Task: estimate the transition-state theory on RPBE//r²SCAN+rVV10 result for the reaction GeCl2(g) + H* → GeHCl2* (insertion in a surface bond) at a surface Si atom on H-covered Si(001)-2×1 (2.36 nm² cell) (remark: not checked against measurements).
Answer: log10 of the pseudo-first-order rate constant (s⁻¹) for reaction of a free site with the gas at 1 Torr and 400 °C -9.5, log10 of the pseudo-first-order rate constant (s⁻¹) for reaction of a free site with the gas at 1 Torr and 600 °C -6.9, log10 of the pseudo-first-order rate constant (s⁻¹) for reaction of a free site with the gas at 1 Torr and 800 °C -5.3 and log10 of the pseudo-first-order rate constant (s⁻¹) for reaction of a free site with the gas at 1 Torr and 1000 °C -4.2

Task: estimate the transition-state theory on RPBE//r²SCAN+rVV10 result for the etch step (*O)SiF3 + H2S(g) → *OH + SiF3(SH)(g) (H2S breaking the last Si-O back bond; once the site has reacted with 1 HF) on α-quartz SiO2(0001) with 9.7 geminal silanols per nm² (1.44 nm² cell) (remark: r2SCAN+rVV10 missed its lab check on barriers).
Answer: log₁₀[r(1 Torr, 25 °C)/s⁻¹] for reaction from the gas phase (r per free site) -35.9, log₁₀[r(1 Torr, 250 °C)/s⁻¹] for reaction from the gas phase (r per free site) -20.2 and log₁₀[r(1 Torr, 600 °C)/s⁻¹] for reaction from the gas phase (r per free site) -11.6

Q: What does transition-state theory on RPBE//r²SCAN+rVV10 give for the reaction SiH4(g) → SiH3* + H* (dissociative adsorption) at neighbouring atoms of two dimers in one row (bare Ge and bare Ge) on unpassivated, adsorbate-free Si(001) surface, 2×1 (2.36 nm² cell) (remark: r2SCAN+rVV10 missed its lab check on barriers; a state with two lone dangling bonds may have a lower, spin-polarized form)?
A: The log10 of the gas-surface reaction rate in s⁻¹ per free site at a reactant gas pressure of 1 Torr and 400 °C is -2.3, the log10 of the gas-surface reaction rate in s⁻¹ per free site at a reactant gas pressure of 1 Torr and 600 °C is -1.0, the log10 of the gas-surface reaction rate in s⁻¹ per free site at a reactant gas pressure of 1 Torr and 800 °C is -0.2 and the log10 of the gas-surface reaction rate in s⁻¹ per free site at a reactant gas pressure of 1 Torr and 1000 °C is 0.4.